First-principles data

1. Y on Mo's site in free-standing monolayer 2H-MoS2: HSE06 hybrid DFT (remark: such sites, shapes and spins missed their lab check) separation between the Y atom and its closest neighbour, S, for q = +1 2.62 Å, Y Bader charge, charge state +1 1.81 e, separation between the Y atom and its closest neighbour, S, for q = 0 2.61 Å, Y Bader charge, charge state 0 1.80 e, separation between the Y atom and its closest neighbour, S, for q = -1 2.60 Å, Y Bader charge, charge state -1 1.78 e